Simulation summary

crystal & case & theory & remark & transition level above valence band of Ge (+1/0) [eV] \\
\hline
threefold-coordinated Ge atom with one dangling bond and three Ge neighbours, near the interface between GeO2 and Ge(001) (model no. 2) & 0.0 angstroms inside the germanium from interface 2 & HSE06 hybrid DFT & one site in one model; one charge is only metastable; this method failed its lab check on Si and SiC & -0.37 \\